Calculated properties

Within PBEsol (partly with r2SCAN force constants) + T-matrix and Boltzmann transport, B on O's site in wurtzite ZnO [P63mc] (charge +3, B relaxed off the site, like an interstitial beside a vacancy, no free-carrier scattering, 1e20 defects/cm³) (remark: the same calculation in r2SCAN missed its lab check on dopants that give free carriers; the defect's scattering is probably a little low; from a small supercell, whose images affect the defect strongly; the longest shear waves are probably too slow; the force constants are rough) is found to have an average rate of phonon scattering by defects at 0.5 THz of 0.30 ns⁻¹ and an average rate of phonon scattering by defects at 1 THz of 4.7 ns⁻¹. the transition state of the gas-phase oxidative addition RhCp + H2S → RhHCp(SH) (singlet PES) was studied in ωB97X-D3(BJ) (remark: spin-contaminated), where its breaking S–H bond length equals 1.38 Å, its breaking-bond S-H MBO equals 0.85, its Rh-S distance (forming bond) equals 2.39 Å, its Mayer bond order of the forming Rh-S bond equals 0.56, its Rh-H distance (forming bond) equals 2.13 Å and its Mayer bond order of the forming Rh-H bond equals 0.11. Si$_2$Cl$_6$/TaSi$_2$(10$\bar{1}$2) (Si-terminated, Si precoverage 11.8 nm⁻²) (A = 1.53 nm²) was studied in rev-vdW-DF2 (remark: this method missed its lab check on clean surfaces), where its surface binding energy of the adsorbate, E$_b$ (negative if bound) equals -0.68 eV and its change in E$_{ads}$ with respect to the pristine surface (positive = less strongly bound) equals -0.16 eV. An O atom (bonded to 2 Ga and 1 Zn; 2.66 Å from the defect) at an O vacancy holding one H (charge +1; as H on metal; the missing O was bonded to 2 Ga and 2 Zn; nearest metals Ga at 2.2 Å, Zn at 2.4 Å, Ga at 2.4 Å, Zn at 2.6 Å and Ga at 3.5 Å) in amorphous ternary oxide containing gallium and zinc in a mole ratio of 2 to 1 was studied in HSE06 on r2SCAN geometries (remark: such values missed their lab check; a learned potential made the glass), where its ¹⁷O quadrupolar coupling constant C_Q equals 5.71 MHz.